DFT results

At the PBEsol level, gold interstitial migration in cubic MgO (space group No. 225) (path: the lowest for long-range travel, charge +1) (remark: not checked against measurements) shows a lowest principal value of the elastic dipole difference, saddle point minus orientation-averaged ground state (positive = expansive) of -2.8 eV, a ΔP$_{2}$ (ΔP$_{1}$ ≤ ΔP$_{2}$ ≤ ΔP$_{3}$), principal values of the saddle-point elastic dipole minus the orientation-averaged ground-state dipole, positive = expansive of 0.8 eV and a highest principal value of the activation elastic dipole tensor (saddle point minus orientation-averaged ground state, positive for expansion) of 3.4 eV. At the r²SCAN level, the sulfur–fluorine complex ($\mathrm{S_{Ge}}$–$\mathrm{F_{i}}$) in diamond-cubic Ge (space group No. 227) (at the experimental lattice parameters, charge state -1) (remark: such values missed their lab check; one k-point can split like atoms by about 0.3 eV) shows a Ge 2p core-electron binding energy shift ΔCEBE referenced to defect-free bulk (initial-state model, mean of 2 atoms at a distance of 4.2 Å from the defect centre) of -0.26 eV, a Ge 2p core-electron binding energy shift ΔCEBE referenced to defect-free bulk (initial-state model, mean of 2 atoms at a distance of 4.4 Å from the defect centre) of -0.21 eV, an initial-state Ge 2p core-level shift ΔE$_{B}$ with respect to the perfect crystal for the atom at 4.5 Å from the defect centre of -0.68 eV and an initial-state Ge 2p core-level shift ΔE$_{B}$ with respect to the perfect crystal for the atom at 4.9 Å from the defect centre of -0.15 eV. At the PBE0-D3(BJ)/SMD//B3LYP-D4 level, the aqueous cleavage of the Ga-O bond of Ga(OH)2(H2O)-OIn(OH)2(H2O) (a cluster model of an oxide of In, Ga, Zn or Sn, such as IGZO or ITO) by HF2⁻ (3 added explicit waters, c(etchant) = 1 mol/L, via initial addition of the new group to the metal) (remark: this method missed its lab check; includes the metal's uptake of water; the metal may hold too few waters; forms with a further bridge, which can be much lower, were left out) shows a relative free energy of the bond-intact second intermediate bearing a new non-aqua ligand on the metal (25 °C, sum of isolated reactants set to zero) of -51.4 kJ mol⁻¹ and a free energy of the product complex with respect to the isolated reactants at 25 °C of -39.7 kJ mol⁻¹. At the PBE0-D3(BJ)/SMD//B3LYP-D4 level, the aqueous oxidation of the Ge-Ge bond of GeH3-GeH3 (a cluster model of germanium) by ClO⁻ (3 additional explicit water molecules, 1 M etchant, single-step oxidation) (remark: this method missed its lab check; the change with temperature is unreliable; only the oxidant's O transfer was searched, and its Cl transfer may be much faster; ωB97M-V's barriers for Ge and SiGe are far above those from measured etch rates) shows a log10 k (Eyring, per bond, k in s⁻¹, 80 °C, 1 M etchant) of -5.7. At the HSE06 on r²SCAN geometries level, a Zn atom (bonded to 5 O; 3.41 Å from the defect) at an O vacancy holding two H (charge +2; as one H on metal and a hydroxyl; the missing O was bonded to 1 Ga and 3 Zn; nearest metals Ga at 1.7 Å, Zn at 2.1 Å, Zn at 2.1 Å, Zn at 2.3 Å and Zn at 3.4 Å) in amorphous Ga-Zn oxide (Ga:Zn = 1:5) (remark: such values missed their lab check; a learned potential made the glass) shows a ⁶⁷Zn quadrupole coupling constant (C_Q) of -12.3 MHz. At the rev-vdW-DF2 on r²SCAN+rVV10 geometries level, the reaction B-N + HBr → B-Br + H-N of one molecule with one B-N bond in amorphous sp²-bonded BN (at one 1.44 Å bond picked as typical, with the attacked B bonded to 3 N, and the leaving N to 3 B at angles of 110° and 119° to the bond) (remark: the same calculation in r2SCAN+rVV10 missed its lab check on reaction energies; the glass is a bond-switching model) shows a ΔE$_{rxn}$ (vs. free molecule + empty glass, negative = favourable) of 1.66 eV. At the HISS + one-dimensional multiphonon theory with HSE06 coupling level, gold substituting for tin ($\mathrm{Au_{Sn}}$) in rutile O$_{2}$Sn (space group No. 136) (spin-polarized, total moment 1 μB at charge state 0 and 2 μB at charge state -1) (remark: the spin is unsure; depends on where the coupling is taken; such values missed their lab check badly, and real capture can be far faster) shows a direct multiphonon electron capture cross-section at 300 K, charge state 0 of 7.1e-16 cm². At the r²SCAN level, V on Hf's site in amorphous Hf41Si11N48 (mean over sites) (remark: not checked against measurements; a learned potential made the glass) shows an E$_{sub}$ (vs. bulk V and bulk Hf) of 1.55 eV. At the r²SCAN level, the phosphorus–vacancy complex ($\mathrm{P_{N}}$–$\mathrm{V_{N}}$) in wurtzite GaN (space group No. 186) (charge +1, C1 symmetry, local vibrational mode: the highest of 3, in a phonon gap) shows a fraction of the mode's kinetic energy localized on the defect's P atom of 0.72, a squared amplitude of the normalized mass-weighted eigenvector on a Ga atom 2.21 Å from the defect P of 0.13, a squared amplitude of the normalized mass-weighted eigenvector on a Ga atom 2.20 Å from the defect P of 0.07 and an angle between the c axis and the displacement of the defect P atom of 23 degrees. At the RPBE level, Mg at the Ir/TaN coincidence phase boundary, (111) plane of Ir against the Ta-terminated (0001) plane of WC-type TaN (Γ = 1/1.02 atoms/nm², 16:13 interface supercell, twisted by 13.9°, TaN lattice strained 2.7% and 2.7%) (remark: the same calculation in r2SCAN missed its lab check; an idealized interface, with no sites tried inside the TaN; the conductor would break within itself first) shows a Rice-Wang change in work of separation per solute atom, solute on the Ir fracture surface (negative if embrittling) of -0.63 eV. At the r²SCAN ΔSCF on r²SCAN+rVV10 geometries level, a C atom (in C4H11NSi; bonded to 2 H, N and C, and to Mo of the surface) of reacted SiH3(NEt2) (split into C4H11NSi (on Mo) and 2 × H (on Mo)) on bare Mo(110) slab (adsorption density 0.89 nm⁻²) (remark: its lab check passed, but had no case like this; other products may be lower) shows a C 1s core-level binding energy relative to E$_{F}$ (calibrated against one experimental peak) of 286.06 eV. At the r²SCAN+rVV10 + harmonic transition-state theory on rescaled r²SCAN geometries and vibrations level, oxygen interstitial migration in hexagonal Si$_{2}$V (space group No. 180) (1 bar O$_{2}$ atmosphere, fastest transport direction, lying in the (001) plane, ideal dilute solution assumed, compound formation excluded) (remark: not checked against measurements; a lower path may have been missed) shows a base-10 logarithm of the permeability in atoms per meter per second at 100 °C of 9.9, a base-10 logarithm of the permeability in atoms per meter per second at 400 °C of 13.1 and a base-10 logarithm of the permeability in atoms per meter per second at 800 °C of 14.7.